DFT results

- HfSe4Ti (P-3m1, trigonal), Cl_Se (next to 3 Hf), Cl doping level: 25%: LDA+SOC density of states within about 0.4 eV of the Fermi level 0.467 states/eV per atom
- MoN2Ta (P63/mmc, hexagonal): DFT (PBE) (remark: doubtful: the cell's symmetry or starting geometry may have kept it from a lower structure) density of states within about 0.4 eV of the Fermi level 0.275 states/eV per atom